First-principles data

| compound | symmetry | functional | result |
|---|---|---|---|
| Al₄PdBa₂Si₃ | P4̄m2, tetragonal | DFT (r2SCAN) | magnitude of CQ(Pd) 113 MHz; highest-frequency Pd NQR line 33.8 MHz |
| Zn₂Ca₂Sr₅ | Cmce, orthorhombic | DFT (r2SCAN) | magnitude of CQ(Zn) 3.52 MHz; highest-frequency Zn NQR line 1.02 MHz |
| Zr₂Hf₂Mg₃ | Cmmm, orthorhombic | DFT (r2SCAN) | magnitude of CQ(Zr) 8.90 MHz; highest-frequency Zr NQR line 2.37 MHz |
| Sr2Pd2Ag | C2/c | DFT (r2SCAN) | magnitude of CQ(Pd) 188 MHz; highest-frequency Pd NQR line 51.5 MHz; silver electric field gradient (Vzz) -8.91 ×10²¹ V/m²; silver electric field gradient (EFG) asymmetry parameter 0.18 |